Simulation summary

## BaSrOs2Ir2B4 (P-4m2)
r²SCAN results
volume: 17.5 Å³ per atom

## palladium(IV) oxide (PdO2) (Pbcn), (120) face
r2SCAN+rVV10 results
surface energy: 1.81 J/m²